First-principles data

According to HSE06 on r2SCAN geometries, an O atom (neighbours In at 2.11 Å (which has 4 O), In at 2.14 Å (6 O), In at 2.20 Å (5 O), In at 2.21 Å (6 O); 2.64 Å from the defect) at an O vacancy (charge +1; the missing O was bonded to 4 In; nearest metals In at 2.2 Å, In at 2.2 Å, In at 2.3 Å, In at 2.3 Å and In at 3.4 Å) in amorphous mixed oxide of indium, gallium and zinc in the atomic proportions 10:1:1 (remark: a learned potential made the glass; it may ionize in a larger cell; this form is never the stable one in HSE06) has a net s spin on the atom (in its PAW sphere) of 0.008 electrons and a net p spin on the atom (in its PAW sphere) of 0.038 electrons.